Cs2 F6 Rb1 W1 (space group Fm-3m) was studied in GGA-PBEsol, where its atomic volume equals 20 A^3/atom.

Ag1 Bi1 I6 Li2 (space group R3) was studied in GGA-PBEsol, where its atomic volume equals 33 A^3/atom.

Within MEAM (force field), wurtzite AlN is found to have a lowest optical phonon frequency at Γ (imaginary shown as negative) of 195.4 cm⁻¹.

Within HSE, Ru2 Si1 Zr1 (space group Fm-3m) ([001] axis strained uniaxially by -3%) is found to have a calculated minimum direct band gap of 0.670 eV.

Within rMS-RPBEl, In3IrAu2 (space group P4/mmm) is found to have a DOS near EF (about ±0.2 eV) of 0.364 states/eV per atom.

Within r²SCAN, Ca1 Ir1 Ru1 Si2 (space group I-4m2) (in the CaIrRuGe2 lattice) is found to have a DOS near EF (about ±0.2 eV) of 0.449 states/eV per atom.

Ba1 F6 W1 (space group Fm-3m) ([001] axis strained uniaxially by -2%) was studied in optB88-vdW (remark: doubtful: the average over energy may be far from the value at the Fermi level itself, and can even change the other way), where its DOS near EF (about ±0.2 eV) equals 1.931 states/eV per atom.

O4 Ti1 Zn2 (space group Pbam) (in the Zn2HfO4 lattice) was studied in HSE, where its calculated minimum direct band gap equals 3.776 eV. Experiment gives unstrained O4 Ti1 Zn2 (cubic inverse spinel, Fd-3m) an optical gap of 3.44 eV (direct Tauc plot, phase assigned within multiphase powder, diffuse reflectance Tauc plot).

Within GGA-PBEsol, As1 Ga4 In2 N1 P4 (space group P1) (biaxial ε∥ = -1%, (100) plane) is found to have an atomic volume of 20 A^3/atom.

Mg1 O4 Sn3 (space group Amm2) was studied in r²SCAN (remark: doubtful: it includes the strain energy of another functional's geometry), where its heat of formation equals -1.7 eV atom⁻¹.

Within r²SCAN, Mo6As5P (space group P-62m) is found to have a DOS near EF (about ±0.4 eV) of 0.435 states/eV per atom, a maximum phonon frequency at Γ (simulation cell) of 362.4 cm⁻¹ and a ΔH_mix relative to MoP (P-6m2) and MoAs (P-6m2) of 6.193 meV per atom.

Li2CN2 (space group R-3m) was studied in SCAN+rVV10, where its heat of formation equals -0.8 eV atom⁻¹.

Be1 Cd2 S1 Te2 (space group I-4m2) was studied in PET-OMAD-S (machine-learned potential), where its Voigt–Reuss–Hill shear modulus equals 20.58 GPa, its isotropic Young's modulus in the Voigt–Reuss–Hill (VRH) scheme equals 54.45 GPa, its C11 equals 83.79 GPa, its C12 equals 24.07 GPa, its C13 equals 43.32 GPa and its C33 equals 74.08 GPa.

Sn1 Te4 Tl2 Zn2 (space group C2/m) was studied in HISS, where its calculated minimum direct band gap equals 1.425 eV and its hole effective mass (harmonic mean over directions) equals 0.322 mₑ.

Within GGA-PBEsol, Ag1 Cs4 I3 (space group Cmmm) (at 4 GPa) is found to have a lowest optical phonon frequency at Γ (imaginary shown as negative) of -32.81 cm⁻¹, a relative permittivity εr (electronic contribution, averaged over directions) of 4.302 and a long-wavelength index of refraction (isotropic average) of 2.074.

Ga5 N3 O3 (space group Pmm2) was studied in LDA, where its heat of formation equals -1.4 eV atom⁻¹.

InAl3As2Sb2 (space group R3m) was studied in GGA-PBEsol, where its lowest optical phonon frequency at Γ (imaginary shown as negative) equals 37.68 cm⁻¹.

Within GGA-PBEsol, C1 Si3 Ta8 (space group P422) is found to have a calculated Eg of 0.0 eV.

Within WC, HfRuAl2 (space group F-43m) (on the lattice of TiRuAl2) is found to have a calculated Eg of 0.2 eV.

Within r²SCAN, 6H-ZnS is found to have a lowest optical phonon frequency at Γ (imaginary shown as negative) of 43.12 cm⁻¹, a relative permittivity εr (electronic contribution, averaged over directions) of 5.419, a long-wavelength index of refraction (isotropic average) of 2.328 and an extraordinary minus ordinary refractive index of 0.008. In experiments on ZnS (phase not stated), the refractive index is 2.37 (bulk value). In experiments on ZnS (wurtzite, P63mc), the size of the birefringence is 0.02. In experiments on ZnS (zinc blende, F-43m), the electronic permittivity is 5.1.

Within GGA-PBEsol, ordered Sn0.375Ge0.625 (space group R3m) is found to have a heat of formation of 0.1 eV atom⁻¹.

Lu1 O3 Y1 (space group Pnma) (biaxial ε∥ = +4.5%, (001) plane) was studied in PET-OMAD-S+D3(BJ) (machine-learned potential), where its strain energy equals 34.59 meV per atom and its average in-plane normal stress (+ tensile, − compressive) equals 8.617 GPa.

Au2HgSnSSe3 (space group Cm) was studied in PET-OMAD-S (machine-learned potential), where its Voigt–Reuss–Hill shear modulus equals 11.15 GPa, its isotropic Young's modulus in the Voigt–Reuss–Hill (VRH) scheme equals 30.19 GPa, its Poisson's ratio from the Hill-averaged bulk and shear moduli equals 0.354, its longitudinal acoustic velocity (polycrystalline average) equals 2.483 km s⁻¹, its S-wave velocity of the polycrystalline material equals 1.182 km s⁻¹ and its θD from the mean sound velocity equals 134.4 K.

Cu1 Pd4 Si3 (space group P4/mmm) was studied in HSE, where its calculated Eg equals 0.0 eV.